DFT results

According to r2SCAN, Ti3ZnO (Cmcm) has a bulk modulus of 159 GPa.
At the r2SCAN+U+rVV10 level, Bi2NiMnO6 (C2/c) shows a formation energy of -1.52 eV per atom.
At the HSE06 level, strontianite (SrCO3) (#62) shows a calculated least direct gap of 6.47 eV and a calculated band gap with spin-orbit coupling of 6.44 eV.
According to r2SCAN, hexagonal Sn6Mn6Lu (#191) has a volume of 19.0 Å³ per atom.